Simulation summary

When the initial uptake of MoOCl4 after the inhibitor acetic acid (100 Pa; a layer with a one-molecule gap in each cell wherever it stays) on bare TiN(100) versus amorphous SiO2 with 4.1 OH per nm² (p_precursor = 10 Pa) is calculated with transition-state theory on r2SCAN+rVV10 (no better than guessing on published processes) (remark: this method missed its lab check on sticking probabilities; first steps on ideal surfaces, not a film's selectivity; one patch of a glass that a learned potential made; the slab has a lower form; this approach missed its lab check on selectivity; uptake on TiN(100) is rough), the log₁₀ of the uptake selectivity ratio, TiN(100) over SiO2, at 250 °C is 6.2.